Computed values

orthorhombic Ca2Y2AgAuTe6 (space group Amm2), biaxially strained by +2% in the (001) plane by HSEsol => calculated minimum direct band gap 1.580 eV
monoclinic Ag2VPO6 (space group C2/m), biaxially strained by -1% in the (010) plane by DD-r²SCANH => calculated minimum direct band gap 3.817 eV